Computed values

Formula & Space group & Functional & Result \\
\hline
Ca3RhGa3Ge2 & P-62m, #189 & r2SCAN & states at the Fermi level per eV per atom of its element (Ca 3d) 0.48; states at the Fermi level per eV per atom of its element (Rh 4d) 0.60; states at the Fermi level per eV per atom of its element (Ga 4s) 0.079; states at the Fermi level per eV per atom of its element (Ga 4p) 0.66; states at the Fermi level per eV per atom of its element (Ge 4s) 0.020; states at the Fermi level per eV per atom of its element (Ge 4p) 0.49 \\
NaGaH3BP2O10 & C2/c & r2SCAN & electrons per atom (filled shells, B 2p) 1.1; band centre from the valence band top (filled shells, B 2p) -6.24 eV; electrons per atom (filled shells, P 3p) 1.1; band centre from the valence band top (filled shells, P 3p) -5.03 eV; electrons per atom (filled shells, O 2p) 5.0; band centre from the valence band top (filled shells, O 2p) -2.87 eV \\
Sc2MoRu3 & Cmmm, #65 & r2SCAN & field gradient Vzz (Sc) -0.48 ×10²¹ V/m²; field gradient's asymmetry (Sc) 0.05; quadrupole coupling size (Sc) 2.53 MHz; highest NQR line (Sc) 0.542 MHz; field gradient Vzz (Mo) 1.49 ×10²¹ V/m²; field gradient's asymmetry (Mo) 0.21 \\
Ir5In2Sn5 & I4mm, #107 & r2SCAN & permittivity at 633 nm (ε1) 8.4; permittivity at 633 nm (ε2) 16 \\
Mg30CrVO32 & P4/mmm & r2SCAN+U & electron mass (in the ab plane) 16 m_e \\
La4GeAsI2 & P2/m, #10 & r2SCAN+rVV10 & electrons per atom (filled shells, Ge 4p) 2.9; band centre from the Fermi level (filled shells, Ge 4p) -1.69 eV; electrons per atom (filled shells, As 4s) 1.4; band centre from the Fermi level (filled shells, As 4s) -10.70 eV; electrons per atom (filled shells, As 4p) 3.7; band centre from the Fermi level (filled shells, As 4p) -2.87 eV \\
Cs2NaMnO4 & P21/m, #11 & r2SCAN+U & electron density of states mass 8.1 m_e; effective density of conduction states at 300 K 5.8e+20 per cm³; distance to the next conduction band of its spin 0.00 eV; distance to the conduction bottom of the other spin 0.73 eV; hole mass 7.2 m_e; hole density of states mass 5.6 m_e \\
PbBeGeO4 & Cm, #8 & HSE06 & calculated band gap 5.16 eV \\
C2H6CuISe & P21/c, #14 & r2SCAN+rVV10 & volume 13.2 Å³/atom \\
YZn9In2 & R-3m, #166 & r2SCAN & interband ε2 (3 eV) 15; interband ε2 (5 eV) 2.8 \\
Sc3Au2In & P-3m1, #164 & r2SCAN & bulk modulus 100 GPa \\
Ag2MgGaTe4 & I-4, #82 & r2SCAN+rVV10 & colour CIELAB (L*) 55; colour CIELAB (a*) -8; colour CIELAB (b*) 1; colour CIELAB (C*) 8 \\
NaTl3Mn2Cl8 & P-3m1, #164 & r2SCAN+U+rVV10 & sizes of spin moments (with spin-orbit coupling, Mn) 4.27 μB \\
Ag3Ga & Pmmn, #59 & r2SCAN & volume 16.9 Å³/atom \\
TiH2S & R3m, #160 & r2SCAN & formation energy -0.77 eV/atom \\
MnFePt6 & P4/mmm, #123 & r2SCAN & formation energy -0.41 eV/atom \\
KTlGeF6 & P312, #149 & HSE06 & calculated least direct gap 6.45 eV; calculated band gap with spin-orbit coupling 6.09 eV; calculated least direct gap with spin-orbit coupling 6.22 eV \\
Ca2Pt2Ga3Ge & Cm, #8 & r2SCAN & unscreened plasma energy of free electrons 4.73 eV; least unscreened plasma energy over polarisations 4.03 eV; lowest plasmon 13.98 eV; plasmonic quality −ε1/ε2 at 633 nm 0.14; sunlight absorbed by an opaque piece 41 %; daylight through a 10 nm film 30 % \\
CaMgIn2 & P4/mmm & r2SCAN & mean Bader basin volume (Ca) 14.6 Å³; mean Bader basin volume (Mg) 10.8 Å³; mean Bader basin volume (In) 37.6 Å³ \\
Nb2VCo9 & P4/mmm & r2SCAN+SOC & orbital moments (spins along c, Nb) -0.005 μB; orbital moments (spins along c, V) -0.015 μB; orbital moments (spins along a, Nb) -0.006 μB; orbital moments (spins along a, V) -0.012 μB \\
NaCd(BF4)F2 & C2, #5 & r2SCAN & electron mass (at 16° from [101]) 0.56 m_e; electron mass (at 15° from [10−1]) 0.57 m_e; electron mass (along b) 1.0 m_e \\
Ca2Bi2Se5 & P-3m1, #164 & GW (G0W0 from r2SCAN) & calculated least direct gap 1.62 eV; quasiparticle weight at valence top 0.76; quasiparticle weight at conduction bottom 0.79; calculated band gap with spin-orbit coupling 0.93 eV; calculated least direct gap with spin-orbit coupling 0.93 eV \\
ZrAgAu2 & Pmmn, #59 & r2SCAN & states at Fermi level with spin-orbit coupling 0.46 per eV per atom \\
Li6CoV(CO3)2(PO4)2 & Pm & r2SCAN+U & largest spin moment within a sphere 2.61 μB \\